First-principles data

We ran optB88-vdW//rev-vdW-DF2 on MoCl5* → MoCl4* + Cl* on Mo(110) precovered with 10.7 O/nm² (1.12 nm² cell) (remark: the same calculation in rev-vdW-DF2 missed its lab check on clean surfaces' barriers; it may split as it lands; a ligand has nearly left the adsorbed molecule; the layer has a lower arrangement that the search missed; the layer rearranges into a higher form than its reference, and a lower one may exist; further bonds break past the saddle) and found that its reverse reaction barrier with respect to separately adsorbed products is 2.10 eV.